Ga₂O₃ with an amorphous structure, Ga atom (neighbours O at 1.86, 1.87, 1.90, 1.91 and 2.22 Å; nearest metal Ga at 2.86 Å; 3.27 Å from the defect) at an O vacancy (charge +2; the missing O was bonded to 3 Ga; nearest metals Ga at 1.8 Å, Ga at 2.1 Å, Ga at 2.4 Å, Ga at 2.8 Å and Ga at 3.3 Å); LAK ΔSCF on r2SCAN geometries (remark: not checked against measurements; a learned potential made the glass; the structure isn't a minimum in HSE06; includes a lasting rearrangement of the glass; without the cell's charged background, about 0.2 eV higher per unit of positive charge); XPS chemical shift ΔE_b of the Ga 2p level relative to its mean in the defect-free film: 0.38 eV
amorphous Ga-Zn mixed oxide with a molar Ga-to-Zn ratio of 1:1, Ga atom (neighbours O at 1.81, 1.88, 1.90 and 2.25 Å; H at 1.66 Å; nearest metal Zn at 2.75 Å; 1.66 Å from the defect) at an O vacancy holding one H (charge -1; as H on metal; the missing O was bonded to 2 Ga and 1 Zn; nearest metals Zn at 1.7 Å, Ga at 1.9 Å, Zn at 2.5 Å, Zn at 3.0 Å and Ga at 3.1 Å); r2SCAN ΔSCF (remark: not checked against measurements; a learned potential made the glass; metals trap two of the electrons; includes a lasting rearrangement of the glass; without the cell's charged background, about 0.2 eV higher per unit of positive charge); XPS chemical shift ΔE_b of the Ga 2p level relative to its mean in the defect-free film: -0.10 eV
amorphous In-Ga-Zn oxide (In:Ga:Zn = 1:4:1), Ga atom (neighbours O at 1.82, 1.84, 1.96, 2.07 and 2.26 Å; nearest metal Zn at 2.97 Å; 2.34 Å from the defect) at interstitial H (charge +1; as a hydroxyl; nearest metals Ga at 2.3 Å, Zn at 2.4 Å, Zn at 2.4 Å, Ga at 2.7 Å and Ga at 3.0 Å); r2SCAN ΔSCF (remark: not checked against measurements; a learned potential made the glass; without the cell's charged background, about 0.2 eV higher per unit of positive charge); XPS chemical shift ΔE_b of the Ga 2p level relative to its mean in the defect-free film: 0.36 eV
SiO2 on the polar faces of GaN, Ga atom (bonded to 2 N at 1.87 to 1.91 Å, 1 O at 1.93 Å and 1 F at 2.08 Å; bonded to the added F; 0.7 Å into the GaN from the interface at the Ga face (0001) of GaN) at an N vacancy with added F (charge +2; 1.4 Å into the GaN from the interface at the Ga face (0001) of GaN) in a stack; r2SCAN ΔSCF on HSE06 geometries (remark: atoms' shifts narrowly missed their lab check; one small model of the interface; a final state kept from drawing electrons into an empty level); ΔE_B(Ga 2p) with respect to the mean E_B inside the GaN without the defect: 2.18 eV
amorphous Ga-Zn oxide (Ga:Zn = 5:1), Ga atom (with a share of the trapped electrons; neighbours O at 1.85, 1.86 and 1.90 Å; nearest metal Ga at 2.39 Å; 3.2 Å from the defect) at interstitial H (charge -1; as a hydroxyl; nearest metals Ga at 2.5 Å, Ga at 2.5 Å, Ga at 2.5 Å, Zn at 2.6 Å and Ga at 3.2 Å); LAK ΔSCF on r2SCAN geometries (remark: not checked against measurements; a learned potential made the glass; metals trap two of the electrons; without the cell's charged background, about 0.2 eV higher per unit of positive charge); XPS chemical shift ΔE_b of the Ga 2p level relative to its mean in the defect-free film: -0.85 eV